According to HSE, triclinic Sn₄Pb₃Tl₂Cs₆ [P1] has a calculated band gap of 0.89 eV. At the r²SCAN level, monoclinic PtFeGe₂ [P2₁/m] shows a volume of 15.1 Å³ per atom.